Calculated properties

Task: estimate the rev-vdW-DF2 result for a lone Co ad-atom directly on TiC(100), with no layer in between (remark: the same calculation in r2SCAN+rVV10 missed its lab check on metal adatoms).
Answer: energy change on adsorbing an isolated atom on the surface (negative if bound) -3.388 eV